| Formula | Symmetry | Case | Method | Remark | Energy of formation [eV/atom] | experimental value |
|---|---|---|---|---|---|---|
| FeCo2NiB2 | Cm | - | PET-OMat-S (machine-learned potential) | - | -0.26 | - |
| RuIr3Si8 | Cmmm | - | PW91 | doubtful: it includes the strain energy of another functional's geometry | -0.41 | - |
| Al3GaTe2SeS | P3m1 | - | r2SCAN+rVV10 | doubtful: it includes the strain energy of another functional's geometry | -0.62 | - |
| Cd3ZnS4 | P-43m | - | PBEsol | - | -0.66 | - |
| ZrPtSb2Br2 | Pm | sheet, 1 layer | rVV10 | doubtful: the cells may differ in a second way, such as a distortion that only some of them made, so their differences needn't come from the stated change | -0.60 | - |
| AgInI2 | I4/mcm | - | WC | - | -0.44 | - |
| corundum-type indium sesquioxide | - | - | PBEsol+D3 | - | -1.68 | formation enthalpy = -925.92 kJ/mol (α, 298 K) |
| RuPd2NiGe2 | P-4m2 | - | PBE | - | -0.30 | - |